Compound	Symmetry	Functional	Remark	Result
Zr5Si3/InAlP2(001) interface	-	r2SCAN with HSE06 band edges	this method failed a lab check: a barrier's change between two contacts on one III–V crystal; this method failed a lab check: a barrier's change between two nitrides or other such compounds on Si or Ge	electron barrier 1.17 eV; hole barrier 1.07 eV
Er2OsIr	P4/mmm, tetragonal	r²SCAN	-	density 15.67 g/cm³; energy above competing phases 148 meV/atom; states at Fermi level 0.46 per eV per atom
iridium/aluminum phosphide (001) interface	-	r2SCAN with HSE06 band edges	this method failed a lab check: a barrier's change between two contacts on one III–V crystal; this method failed a lab check: a barrier's change between two nitrides or other such compounds on Si or Ge	electron barrier 0.606 eV; hole barrier 1.65 eV
P-3m1 Ti2O(01-11) on I-42d CuGaTe2(103)	-	r2SCAN+rVV10	-	shortest distance across 2.51 Å; interface dipole -0.806 eV